Simulation summary

Formula	Symmetry	Case	Theory	Remark	Result	observed
Ni₂PtCo	P4mm	-	GGA-PBEsol	-	length of lattice vector a 2.602 Å; c lattice constant 6.930 Å; volumetric mass density 13.14 g cm⁻³; average nearest-neighbor distance ⟨dNN⟩ 2.483 Å; minimum distance between any two atoms 2.435 Å	-
Au₃Pd₃Mg	P6₃/m	(101̄1) facet, 7.6-Å-thick slab	WC	doubtful: it includes the strain energy of another functional's geometry	specific surface energy 1.8 J/m²	-
Y2SnTe4	P-1	Pb substituting for Sn, 1 in 5	GGA-PBEsol	-	substitution energy E_sub -0.2 eV	-
Rh2O3(II)-type indium oxide	-	(010) facet, 8.3-Å-thick slab	GGA-PBEsol	-	specific surface energy 1.4 J/m²	-
Sr6RhSb2	P-62m	(10-10) surface, 7.5 Å film	r²SCAN	-	density of states within about 0.2 eV of the Fermi energy 0.589 states/eV per atom	-
AlCr₂ScO₆	R3	neutral scandium monovacancy (VSc), simulation box of 40 atoms	r²SCAN	-	total spin moment ms of the cell 21 μB; maximum local spin moment 2.591 μB	-
La3Al4Ge2	C2/m	-	GGA-PBEsol	-	minimum distance between any two atoms 2.495 Å	-
HfNiGe	Pnma	-	LDA	doubtful: it includes the strain energy of another functional's geometry	formation energy from the elements -0.8 eV/atom	-
CuYP	I4₁md	(110) facet, 4.1-Å-thick slab	mTASK	-	density of states within about 0.2 eV of the Fermi energy 0.442 states/eV per atom	-
Nb₃TaAs₂P₂	Cm	(010) facet, 5.1-Å-thick slab	r²SCAN	-	average nearest-neighbor distance ⟨dNN⟩ 2.457 Å; geometric slab thickness excluding atomic radii 3.689 Å; minimum distance between any two atoms 2.278 Å	-
NiCo₂TiSi₂	P2₁/m	-	r²SCAN	-	formation energy from the elements -0.6 eV/atom	-
Cu₄Pd₈La	C2/m	neutral antisite palladium on the copper sublattice (PdCu), pure-element reservoirs, 26-atom supercell	r²SCAN	-	defect formation enthalpy ΔHf 0.3 eV	-
Al₃Ga₄InP₈	P4̄2m	germanium dopant on a phosphorus site (GeP) (next to 1 Al, 2 Ga and 1 In), site fraction 1/16	HSE	-	calculated maximum bandgap in the neighbourhood of the Fermi energy 1.452 eV; calculated energy separation between the highest filled and lowest empty states 0.000 eV	-
InGa₃As₃Bi	Cm	-	r²SCAN	-	density of states within about 0.4 eV of the Fermi energy 0.150 states/eV per atom	-
ZnO	I4/m	-	GW (G₀W₀@PBEsol)	-	calculated band gap 2.6 eV	ZnO (P63mc): band gap = 3.3 eV (298 K)
Al₃Co₄Hf	P4/mmm	-	GGA-PBEsol	-	density of states within about 0.4 eV of the Fermi energy 0.587 states/eV per atom; DOS spin polarization near EF 12.05 %; maximum local spin moment 0.208 μB	-